LAK on r2SCAN geometries gives an In atom (bonded to 5 O at 2.01 to 2.23 Å) in low-density amorphous InGaZnO4 (5.24 g/cm³) (defect-free, melt-quenched sample 3) (remark: such values missed their lab check, which had only other elements; a learned potential made the glass) a ¹¹⁵In nuclear quadrupole coupling constant (C_Q) of -350 MHz.

r2SCAN on r2SCAN+rVV10 geometries gives the reaction Si-O + HF → Si-F + H-O of one molecule with one Si-O bond in amorphous SiO2 (low density) (for one 1.61 Å Si–O bond chosen for its low-energy transition state, attacked Si coordinated by 4 O, leaving O by 2 Si, Si–O–Si angle 125°) (remark: barely checked against measurements; the glass is a bond-switching model; probably about 0.2 eV too low, to judge by coupled cluster on molecules; the highest of 2 saddles) an E_TS (vs. free gas + empty glass) of 0.48 eV and a ΔE‡ relative to the molecule's lowest minimum beside the bond of 0.66 eV.